Calculations on the (11-20) facet of Pt-Cu-Al compound Pt4Cu3Al3 in P3m1 (film 8.3 angstroms in thickness) with PET-OMat-S (machine-learned potential) yield a γ_surf of 1.23 J/m^2.
With PBEsol, we obtain for the (0 0 1) facet of Au-Cu-Al compound Au2Cu3Al2 in C2/m (film 12.6 angstroms in thickness) a γ_surf of 1.34 J/m^2.
With PBEsol, we obtain for the (1 1 0) facet of La-Sc-Ga compound LaScGa2 in Fm-3m (film 12.5 angstroms in thickness) a γ_surf of 1.10 J/m^2.
With r²SCAN, we obtain for the (1 0 0) facet of titanium platinum silicide TiPtSi2 in Pmn2_1 (film 10.0 angstroms in thickness) (remark: doubtful: the reference from which the result counts may be unsound) a γ_surf of 1.10 J/m^2.
With PET-OMat-S (machine-learned potential), we obtain for the (110) surface of IrNi4Zn5 in P4/mmm (4.1 Å film) a γ_surf of 1.41 J/m^2.
With HSE12s, we obtain for the (0 1 0) facet of ordered AlAs0.4Sb0.6 in Cm (film 4.2 angstroms in thickness) (remark: doubtful: it includes the strain energy of another functional's geometry) a γ_surf of 0.56 J/m^2.
Calculations on the (1 0 0) facet of barium zinc aluminum silicide BaZnAlSi2 in I-4m2 (film 6.7 angstroms in thickness) with MS0 (remark: doubtful: it includes the strain energy of another functional's geometry) yield a γ_surf of 0.67 J/m^2.
Calculations on the (1 1 0) facet of Cr3CAs in Cmcm (film 5.6 angstroms in thickness) with HSE06 (remark: not the ground state; doubtful: it includes the strain energy of another functional's geometry) yield a γ_surf of 1.30 J/m^2.